Formula, Space group, System, Method, Result
LaB3C3, R3m, -, DFT (PBEsol), unit-cell parameter a 6.132 Å; c lattice constant 6.325 Å; crystal density 5.016 g/cm3; average nearest-neighbour interatomic distance 1.680 Å
Ge2As2Te5, P-3m1, +1.2% isotropic strain within the (0001) plane, HSEsol, calculated energy gap 0.48 eV
ordered Ba0.5Sr0.5Hf0.5Ti0.5O3, P4/nmm, -, DFT (PBE), crystal density 6.658 g/cm3; average nearest-neighbour interatomic distance 2.175 Å; unit-cell parameter a 5.796 Å; c lattice constant 8.127 Å
VCuBr2F, P2/m, at a pressure of 10 GPa, LAK, calculated energy gap 0.84 eV